Calculated properties

Within r2SCAN+rVV10, a surface Al atom (bonded to 5 O, and to O of the adsorbate; 1.7 Å below the adsorbate-free surface's top heavy atom) beside intact adsorbed MeOH on hydroxylated α-Al2O3(1-102), with 4.1 terminal OH and 4.1 bridging OH per nm² (coverage 0.82 per nm²) is found to have a shortest Al-O bond distance of 1.78 Å, a maximum bond distance r_max(Al–O) of 1.99 Å and an aluminum–oxygen bond distance to the adsorbate of 1.92 Å.